Compound	Functional	r(Zn-S), leaving ligand, reactant geometry [Å]	sum of Wiberg-Mayer bond orders to the leaving ligand	Relaxed force constant of the bond that breaks [N/m]	Bader fragment charge of the leaving ligand before dissociation [e]	Electronic dissociation energy with fragments kept at their geometries in the reactant [kJ mol⁻¹]
gas-phase reaction ZnCl(SMe) → ZnCl + SMe	PBE0-D3(BJ)	2.133	0.63	227	-0.38	323
the gas-phase reaction ZnMe(StBu) → ZnMe + StBu	PBE0-D3(BJ)	2.156	0.53	207	-0.46	344